| compound | symmetry | method | remark | result |
|---|---|---|---|---|
| HfSe2 | R-3m, No. 166 | DFT-LDA | - | cell volume per atom 24.2 Å3/atom |
| ZrGe2O6 | P-31m | r2SCAN meta-GGA | doubtful | electron band mass 0.91 m_e |